Computed values

amorphous oxide of In and Zn in the atomic ratio 1:5, O atom (bonded to 2 In and 2 Zn; 3.00 Å from the defect) at an O vacancy holding one H (charge -1; as H on metal; the missing O was bonded to 2 In and 1 Zn; nearest metals In at 1.7 Å, Zn at 1.8 Å, In at 2.6 Å, Zn at 2.8 Å and In at 3.0 Å)
functional: r²SCAN
remark: such values missed their lab check; a learned potential made the glass; it may ionize in a larger cell; metals trap two of the electrons, and in HSE06 such forms are almost never as stable as charge +1
C_Q(¹⁷O): 2.22 MHz
η_Q: 0.73